tetragonal Cl$_5$Tl$_2$V [No. 123] was studied in HSE, where its calculated direct band gap equals 2.97 eV and its calculated energy gap including spin-orbit interaction equals 2.84 eV.

Within HSE, orthorhombic F$_{16}$Ga$_2$Sr$_5$ [No. 68] is found to have a calculated direct band gap of 8.71 eV and a calculated energy gap including spin-orbit interaction of 8.70 eV.

monoclinic Ca$_4$Hf$_4$O$_{11}$ [No. 6] was studied in HSE, where its calculated direct band gap equals 1.52 eV, its calculated energy gap including spin-orbit interaction equals 1.52 eV and its calculated minimum direct band gap with spin-orbit coupling equals 1.52 eV.

Within HSE, In2SnO5 [Cmcm] is found to have a calculated direct band gap of 3.04 eV, a calculated energy gap including spin-orbit interaction of 2.92 eV and a calculated minimum direct band gap with spin-orbit coupling of 3.04 eV.

Within HSE, CaAcPTe [R3m] is found to have a calculated direct band gap of 2.14 eV, a calculated energy gap including spin-orbit interaction of 1.38 eV and a calculated minimum direct band gap with spin-orbit coupling of 2.03 eV.

Within HSE, monoclinic FrNaO$_4$S [No. 11] is found to have a calculated direct band gap of 6.43 eV, a calculated energy gap including spin-orbit interaction of 6.35 eV and a calculated minimum direct band gap with spin-orbit coupling of 6.41 eV.

Within HSE, cubic Br$_2$Se [No. 227] is found to have a calculated direct band gap of 1.21 eV and a calculated energy gap including spin-orbit interaction of 0.00 eV.

orthorhombic Br$_5$CuGeK$_2$ [No. 36] was studied in HSE, where its calculated direct band gap equals 2.52 eV and its calculated energy gap including spin-orbit interaction equals 2.49 eV.

C14H12CuN4O4 [C2/c] was studied in HSE, where its calculated direct band gap equals 4.06 eV.

Within HSE, C10H10CuN4O6 [P21/c] is found to have a calculated direct band gap of 3.75 eV.

monoclinic Cs$_3$Rb$_2$S$_6$U [No. 12] was studied in HSE, where its calculated direct band gap equals 0.24 eV.

TlZnRhF6 [Imma] was studied in r²SCAN, where its calculated direct band gap equals 1.82 eV and its calculated energy gap including spin-orbit interaction equals 1.76 eV.

LiNbO3-type LiO$_3$U was studied in HSE, where its calculated direct band gap equals 3.72 eV.

Ra(AsF6)2 [P1] was studied in HSE, where its calculated direct band gap equals 8.04 eV, its calculated energy gap including spin-orbit interaction equals 8.01 eV and its calculated minimum direct band gap with spin-orbit coupling equals 8.03 eV.

Within HSE, monoclinic C$_2$H$_6$CuISe [No. 14] is found to have a calculated direct band gap of 3.98 eV, a calculated energy gap including spin-orbit interaction of 3.73 eV and a calculated minimum direct band gap with spin-orbit coupling of 3.84 eV.

PtCeCl$_6$ [C2/m] was studied in r2SCAN+rVV10, where its calculated direct band gap equals 0.80 eV and its calculated energy gap including spin-orbit interaction equals 0.53 eV.